optB88-vdW//rev-vdW-DF2 predicts that Mo(N(CH3)2)4 adsorbed on Mo(110) precovered with 14.3 Si per nm² (1.75 nm² cell) (remark: the same calculation in rev-vdW-DF2 missed its lab check on clean surfaces; includes a transfer of charge that depends on the cell, and is probably overstated) has an adsorption energy (negative if bound) of -1.50 eV. ωB97M-V//ωB97X-D3(BJ) predicts that the electron-induced loss of a singly charged chlorine cation from gas-phase SiFClI leaving neutral SiFI and 2 free electrons (remark: not checked against measurements) has a thermochemical threshold energy at 0 K of 15.71 eV. r2SCAN+rVV10//rev-vdW-DF2 predicts that C2H5 on the Mo/Si-terminated (110) surface of tetragonal MoSi2 (remark: the same calculation in rev-vdW-DF2 missed its lab check) has a formation energy (against CH4(g) and H2(g)) of 1.16 eV. PBEsol on rescaled r2SCAN geometries gives oxygen trapped by the niobium vacancy in niobium trialuminide (NbAl3) in I4/mmm (remark: not checked against measurements) a log10 of the vacancies per host atom needed to trap half of the O (100 °C) of -25.3, a log10 of the vacancies per host atom needed to trap half of the O (400 °C) of -14.3 and a log10 of the vacancies per host atom needed to trap half of the O (800 °C) of -9.2. B2GP-PLYP-D3(BJ)//ωB97X-D3(BJ) predicts that dissociative electron capture by gaseous SiFClI2 to give SiFClI + I⁻ (remark: not checked against measurements) has a thermochemical threshold energy at 0 K of 0.15 eV. r2SCAN+SOC gives FeB-type YPt (relaxed using the r2SCAN functional, b the shortest axis and a the longest) a ballistic conductance per area (across the (111) plane) of 0.412 ×10¹⁵ S/m². PBEsol on rescaled r2SCAN geometries gives the substitutional Ta-Cl pair (both on Cu sites) in copper (Cu) in Fm-3m (separated by 2.48 Å, their lattice sites by 2.53 Å, 4 host atoms adjacent to both, 108-site supercell) (remark: the same calculation in r2SCAN missed its lab check on indium's pairs in Cu and Ag; the interaction reaches far, so further shells and periodic images may matter) a binding energy (positive if they attract) of 0.064 eV. rev-vdW-DF2 gives the reaction CoCl2* + Si* → CoCl* + SiCl* on Co/Si-terminated CoSi(100) (remark: the saddle is only one stage's, and another may be higher; the barrier may be too low, as DFT didn't follow the whole path; DFT didn't follow the whole path) a Co-Cl distance in the transition state (breaking bond) of 3.08 Å, a Cl-Si distance in the transition state (forming bond) of 2.11 Å, a magnitude of the transition state's imaginary frequency (rigid slab) of 56 cm-1, a net Bader charge on the adsorbate in the transition state of -0.54 e and a zero-point correction to the forward barrier of 0.00 eV. optB88-vdW//rev-vdW-DF2 gives the surface reaction AlH(N(CH3)2)(ads) → AlH(ads) + N(CH3)2(ads) on W(110) (remark: this method puts whole depositions too far uphill) a reaction energy (each species adsorbed separately) of 0.09 eV. TASK on r2SCAN geometries gives SnO2 (P42/mnm) heavily doped with Ta to 1.7×10²¹ cm⁻³ (6.25% substitution of Sn) (periodic dopants in charge state q = 0, undoped lattice parameters from r2SCAN, w/o SOC) (remark: not checked against measurements) a calculated band gap of the undoped host of 2.658 eV. RPBE//r2SCAN+rVV10 predicts that the etch step F2(g) → F (on a further Si and a further Si) + F (on the site's neighbour Si), with the surface's Si-Si parted (the first reaction of F2 near the Si-Si back bond of (*Si)2(*SiH)SiH; biaxially strained by +2%) on Si(100)(2×1) with two H atoms per dimer (one on each Si) (1.23 nm² surface cell) (remark: not checked against measurements) has a reaction energy (from the separated reactants to the product) of -4.84 eV. r2SCAN+rVV10//rev-vdW-DF2 gives cyclo[CCH2CH2CHCHCH2CH2CH] adsorbed on Ir(111) (remark: the same calculation in rev-vdW-DF2 missed its lab check) a formation energy (against CH4(g) and H2(g)) of 6.83 eV.